crystal & system & method & remark & ¹⁷O C_Q [MHz] \\
\hline
low-density a-InGaZnO4 (ρ = 5.53 g/cm³) & O atom (bonded to 3 In; 2.95 Å from the defect) at an O vacancy holding one H (charge -1; as H on metal; the missing O was bonded to 4 In; nearest metals In at 1.9 Å, In at 2.0 Å, In at 2.5 Å, In at 2.7 Å and Ga at 3.6 Å) & LAK on r2SCAN geometries & such values missed their lab check; a learned potential made the glass; metals trap two of the electrons, and in HSE06 such forms are almost never as stable as charge +1; includes a lasting rearrangement of the glass & 3.24 \\